Crystal & Space group & Theory & Result \\
\hline
TiNbSi$_{4}$C$_{6}$ & Pmm2 & PBEsol & Debye temperature Θ$_{D}$ from the average sound velocity 680.3 K \\
Mn$_{4}$Ni$_{4}$BiSb$_{3}$ & P$\bar{4}$3m & TM & magnetic moment per atom 1.3 Bohr magnetons per atom \\